Calculated properties

amorphous MgSiO3, reaction Si-O + NH3 → Si-NH2 + H-O of one molecule with one Si-O bond, at one 1.62 Å bond picked as typical, with the attacked Si bonded to 4 O, and the leaving O to 1 Si and 3 Mg at angles of 80°, 128° and 139° to the bond by transition-state theory on r²SCAN+rVV10 (remark: not checked against measurements; a learned potential made the glass; other bonds change too; may be several orders of magnitude too high; the search is unsure in glasses with a metal; the highest of 3 saddles; counted from a lower form of the glass; no tunnelling or back reaction) -> log10 of the rate per bond in s⁻¹ (in equilibrium with the gas at 1 bar, 25 °C) -39.7
BSG (Si30B8O72, B:Si = 4:15), reaction B-O + NH3 → B-NH2 + H-O of one molecule with one B-O bond, at a representative 1.36 Å B–O bond, attacked B coordinated by 3 O, leaving O by 1 B and 1 Si, B–O–Si angle 145° by transition-state theory on r²SCAN+rVV10 (remark: not checked against measurements; the glass is a bond-switching model; other bonds change too; may be several orders of magnitude too high; no tunnelling or back reaction) -> log10 of the rate per bond in s⁻¹ (in equilibrium with the gas at 1 bar, 25 °C) -15.2
amorphous SiOCN (hydrogen content 11 at.%, cell composition Si40O40N18C10H14), reaction Si-C + NH3 → Si-NH2 + H-C of one molecule with one Si-C bond, at one 1.98 Å bond picked for a low transition state and for a low product, with the attacked Si bonded to 2 O, 1 N and 1 C, and the leaving C to 2 H and 2 Si at angles of 97°, 109° and 140° to the bond by transition-state theory on r²SCAN+rVV10 (remark: not checked against measurements; the glass is a bond-switching model; other bonds change too; rough, as the saddle's unstable mode wasn't resolved; no tunnelling or back reaction) -> log10 of the rate per bond in s⁻¹ (in equilibrium with the gas at 1 bar, 400 °C) 2.7, log10 of the rate per bond in s⁻¹ (in equilibrium with the gas at 1 bar, 900 °C) 3.8
amorphous SiO2 with one OH group per six Si atoms (Si36O75H6 model), reaction Si-O + HF → Si-F + H-O of one molecule with one Si-O bond, local geometry of one site selected for a low transition state: Si–O 1.64 Å, Si–O–Si 120°, 4 O nearest neighbours at the attacked Si, 2 Si at the leaving O by transition-state theory on r²SCAN+rVV10 (remark: not checked against measurements; the glass is a bond-switching model; counted from a lower form of the glass; no tunnelling or back reaction) -> log10 of the rate per bond in s⁻¹ (in equilibrium with the gas at 1 bar, 400 °C) 1.6, log10 of the rate per bond in s⁻¹ (in equilibrium with the gas at 1 bar, 900 °C) 3.3
amorphous CaMgSi2O6, reaction Mg-O + H2O → Mg-OH + H-O of one molecule with one Mg-O bond, at one 1.91 Å bond picked as typical, with the attacked Mg bonded to 4 O, and the leaving O to 1 Si, 1 Mg and 1 Ca at angles of 98° and 142° to the bond by transition-state theory on r²SCAN+rVV10 (remark: not checked against measurements; a learned potential made the glass; other bonds change too; the search is unsure in glasses with a metal; the attacked bond doesn't fully break; no tunnelling or back reaction) -> log10 of the rate per bond in s⁻¹ (in equilibrium with the gas at 1 bar, 400 °C) -4.0, log10 of the rate per bond in s⁻¹ (in equilibrium with the gas at 1 bar, 900 °C) -0.2
Al2O3 glass, reaction Al-O + H2O → Al-OH + H-O of one molecule with one Al-O bond, for cleavage of one 1.72 Å bond selected for a low transition-state energy, where the attacked Al has 4 O neighbors and the departing O has 3 Al neighbors, with angles of 127° and 148° to the bond at that O by transition-state theory on r²SCAN+rVV10 (remark: not checked against measurements; a learned potential made the glass; other bonds change too; the search is unsure in glasses with a metal; the attacked bond doesn't fully break; includes a lasting rearrangement of the glass; a higher saddle may lie on the way; no tunnelling or back reaction) -> log10 of the rate per bond in s⁻¹ (in equilibrium with the gas at 1 bar, 400 °C) 7.3, log10 of the rate per bond in s⁻¹ (in equilibrium with the gas at 1 bar, 900 °C) 6.2
hydrogenated amorphous silicon (a-Si:H) containing 10% hydrogen (H12Si108 supercell), reaction Si-H + H2 → Si-H + H2 of one molecule with one Si-H bond, at one 1.5 Å bond picked for a low product, with the attacked Si bonded to 1 H and 3 Si, and the leaving H to 1 Si by transition-state theory on r²SCAN+rVV10 (remark: not checked against measurements; a learned potential made the glass; other bonds change too; some cells of the glass have a lower form; counted from a lower form of the glass; no tunnelling or back reaction) -> log10 of the rate per bond in s⁻¹ (in equilibrium with the gas at 1 bar, 400 °C) -11.1, log10 of the rate per bond in s⁻¹ (in equilibrium with the gas at 1 bar, 900 °C) -3.3
amorphous Na2Si2O5, reaction Na-O + H2O → Na-OH + H-O of one molecule with one Na-O bond, at one 2.48 Å bond picked for a low transition state, with the attacked Na bonded to 4 O, and the leaving O to 1 Si and 3 Na at angles of 96°, 120° and 121° to the bond by transition-state theory on r²SCAN+rVV10 (remark: not checked against measurements; a learned potential made the glass; other bonds change too; the search is unsure in glasses with a metal; leaves out any barrier to the bond's final parting; includes a lasting rearrangement of the glass; no tunnelling or back reaction) -> log10 of the rate per bond in s⁻¹ (in equilibrium with the gas at 1 bar, 400 °C) 9.0, log10 of the rate per bond in s⁻¹ (in equilibrium with the gas at 1 bar, 900 °C) 8.0
Si3N4 glass, reaction Si-N + H2S → Si-SH + H-N of one molecule with one Si-N bond, attack on Si bonded to 4 N, cleaving one typical 1.74 Å bond to N that links 3 Si, at 109° and 130° to that bond by transition-state theory on r²SCAN+rVV10 (remark: not checked against measurements; a learned potential made the glass; other bonds change too; may be several orders of magnitude too high; the attacked bond doesn't fully break; no tunnelling or back reaction) -> log10 of the rate per bond in s⁻¹ (in equilibrium with the gas at 1 bar, 25 °C) -73.5
Zn2SiO4 glass, reaction Si-O + H2O → Si-OH + H-O of one molecule with one Si-O bond, attack on Si with 4 O ligands, at one bond of length 1.6 Å selected for a low TS, leaving O attached to 1 Si and 1 Zn at 109° relative to the bond by transition-state theory on r²SCAN+rVV10 (remark: not checked against measurements; a learned potential made the glass; other bonds change too; the search is unsure in glasses with a metal; the highest of 2 saddles; no tunnelling or back reaction) -> log10 of the rate per bond in s⁻¹ (in equilibrium with the gas at 1 bar, 400 °C) 6.4, log10 of the rate per bond in s⁻¹ (in equilibrium with the gas at 1 bar, 900 °C) 5.8
TiSi2O6 glass, reaction Ti-O + H2O → Ti-OH + H-O of one molecule with one Ti-O bond, single typical site, bond length 1.8 Å, target Ti coordination: 5 O, leaving O coordination: 1 Si and 1 Ti, angle to the bond at O: 123° by transition-state theory on r²SCAN+rVV10 (remark: not checked against measurements; a learned potential made the glass; other bonds change too; the search is unsure in glasses with a metal; rough, as the saddle's unstable mode wasn't resolved; the attacked bond doesn't fully break; a higher saddle may lie on the way; no tunnelling or back reaction) -> log10 of the rate per bond in s⁻¹ (in equilibrium with the gas at 1 bar, 400 °C) 1.3, log10 of the rate per bond in s⁻¹ (in equilibrium with the gas at 1 bar, 900 °C) 3.2
Hf2Si2O5N2 glass, reaction Si-O + HF → Si-F + H-O of one molecule with one Si-O bond, at one 1.59 Å bond picked as typical, with the attacked Si bonded to 2 O and 2 N, and the leaving O to 1 Si and 1 Hf at an angle of 171° to the bond by transition-state theory on r²SCAN+rVV10 (remark: not checked against measurements; a learned potential made the glass; other bonds change too; may be several orders of magnitude too high; the search is unsure in glasses with a metal; rough, as the saddle's unstable mode wasn't resolved; the attacked bond doesn't fully break; no tunnelling or back reaction) -> log10 of the rate per bond in s⁻¹ (in equilibrium with the gas at 1 bar, 25 °C) -11.8